Simulation summary

Ag1 Au1 In4 Pd6 (P3m1, #156), on the lattice of AuAgCu6In4; DFT-PBEsol; 589 nm reflectivity: 60.92 %; real refractive index (589 nm): 1.635; imaginary refractive index (589 nm): 3.129; real refractive index (193 nm): 1.658; imaginary refractive index (193 nm): 1.647
HfSnS2Te2 (P-3m1); rev-vdW-DF2; 589 nm reflectivity: 25.86 %; real refractive index (589 nm): 2.618; imaginary refractive index (589 nm): 1.018; real refractive index (193 nm): 1.782; imaginary refractive index (193 nm): 2.329
BiAsO4 (I41/amd); HSE06+BSE; 589 nm reflectivity: 15.55 %; real refractive index (589 nm): 2.302; vs experiment: BiAsO4 (tetrarooseveltite, scheelite type, I41/a): refractive index = 2.2 (at 589 nm, mean index)
Fe1 Pd1 Sc4 (P4/mmm, #123), on the lattice of Sc4FeCo; DFT-PBEsol; 589 nm reflectivity: 48.38 %; real refractive index (589 nm): 2.590; imaginary refractive index (589 nm): 2.680; real refractive index (193 nm): 1.031; imaginary refractive index (193 nm): 2.120